formula	symmetry	method	result
Pt<sub>12</sub>Fe<sub>3</sub>W	P4/mmm, no. 123	r²SCAN	occupation n_5d per W atom 4.8; centroid of the occupied W 5d PDOS (E<sub>F</sub> = 0) -4.20 eV; occupation n_3d per Fe atom 6.3; centroid of the occupied Fe 3d PDOS (E<sub>F</sub> = 0) -4.22 eV; occupation n_5d per Pt atom 9.0; centroid of the occupied Pt 5d PDOS (E<sub>F</sub> = 0) -3.87 eV
Zn<sub>8</sub>MgSr<sub>3</sub>	R3m, no. 160	r²SCAN	density of states at the Fermi level 0.47 per eV per atom